Simulation summary

CoOs<sub>3</sub>Si<sub>4</sub> [Im-3m], dilute Sn dopant
functional: r²SCAN
Si-site substitutional solution enthalpy of Sn: 1.77 eV
E<sub>sol</sub>(Sn_Si) at the solubility limit: 1.77 eV
relaxation volume of Sn on the Si site: 9.2 Å^3

NiSi2 [Fm-3m], dilute Sn solute
functional: r²SCAN
Si-site substitutional solution enthalpy of Sn: 1.30 eV
E<sub>sol</sub>(Sn_Si) at the solubility limit: 1.30 eV
relaxation volume of Sn on the Si site: 11.3 Å^3